- La6In2NO [Fm-3m, cubic], Ge substitutional on In, 1 out of 8: r2SCAN+SOC density of states within about 0.4 eV of the Fermi level 0.528 states/eV per atom
- MgIrZn [Imma, orthorhombic], Au substitutional on Ir, Au doping level: 8.33%: DFT-PBEsol density of states within about 0.4 eV of the Fermi level 0.500 states/eV per atom